Simulation summary

* bare CoSi2(111), ending in a Si-Co-Si trilayer, surface Co atom (bonded to 7 Si, and to Si of the adsorbate; 0.4 Å below the adsorbate-free surface's top heavy atom) beside reacted SiMeCl3 (split into CH3Cl2Si (on Co and Si) and Cl (on Co and Si)), coverage 0.91 per nm²: RPBE ΔSCF on r²SCAN+rVV10 geometries (remark: its lab check passed, but had no case like this; its calibration, in a metal, may not carry over; other products may be lower) Co 2p3/2 binding energy (referenced to the Fermi level, calibrated to one measured line) 778.85 eV
* clean (0001) surface of cobalt, surface Co atom (bonded to H and 9 Co; level with the adsorbate-free surface's top heavy atom; one of 3 alike) beside reacted SiH2I2 (split into SiH (on Co), H (on Co) and 2 × I (on Co)), θ = 1.19 nm⁻²: PBEsol ΔSCF on r²SCAN+rVV10 geometries (remark: its lab check passed, but had no case like this; its calibration, in a metal, may not carry over; other products may be lower; about the mean of a spin-split line) Co 2p3/2 binding energy (referenced to the Fermi level, calibrated to one measured line) 778.17 eV